Calculated properties

Formula, Symmetry, System, Functional, Remark, Result
GaB2P2Sb, P3m1, -, PBEsol, without LO-TO splitting, highest zone-center phonon frequency 725 cm-1
Cu3AgTi2, P3m1, "(11-20) surface plane, 4.0 Å thick film", vdW-DF2, doubtful: it includes the strain energy of another functional's geometry, surface energy 0.94 J/m2
In4AgMg5, P4/mmm, "(110) surface plane, 4.6 Å thick film", HSEsol, -, theoretical band gap 0.00 eV
Ga5In2As2Sb5, Imm2, "neutral arsenic-on-antimony antisite defect (next to 4 Ga), supercell size: 28 atoms", HSE06, -, theoretical gap between filled and empty levels 0.054 eV
BeMgSi2As4, I-4, -, rMS-RPBEl, -, theoretical widest gap near the Fermi level 1.401 eV; theoretical gap between filled and empty levels 1.401 eV
SnHfS2Se2, P3m1, "lead substitutional on tin (next to 6 Se), 1/8 substitution", DD-RSH-CAM, doubtful, theoretical widest gap near the Fermi level 0.696 eV
Ni5Pt6Mo, -, "(001) film, ~11 Å slab cut parallel to {110} of the tetragonal parent structure, with Co occupying the outermost Ni sites", optPBE-vdW, -, density of states within about 0.2 eV of the Fermi level 1.198 states/eV per atom; spin polarisation near the Fermi level -45.87 %; largest spin moment on one atom 1.829 μB
TiNbMo2, F-43m, "neutral Nb-on-Ti antisite, 32-atom cell", r2SCAN, -, mean outward shift of the defect site's first shell of neighbours -0.004 Å; largest shift of a host atom 0.030 Å
ZrGeSSe3, P1, -, LDA, doubtful: it includes the strain energy of another functional's geometry, formation energy -0.80 eV/atom
AlNaSe2, C2/m, "(001) surface plane, 11.3 Å thick film", TM, -, theoretical band gap 2.91 eV
MnPd6In, P4/mmm, "Tl substituting for In, 1 in 4", PBEsol+DMFT, -, largest lasting moment of a d shell in the paramagnet 4.100 μB; largest instantaneous moment of a d shell 4.182 μB
CaZnPb, -, "(10-10) film, about 12 Å thick", mBEEF, -, work function 4.21 eV